DFT results

Compound & Symmetry & Functional & Remark & Energy of mixing from SbSe2 and SbS2 in the C2/m structure [meV/atom] \\
\hline
monoclinic SbSeS & Cm, #8 & MS1 & doubtful: it includes the strain energy of another functional's geometry & 8.291 \\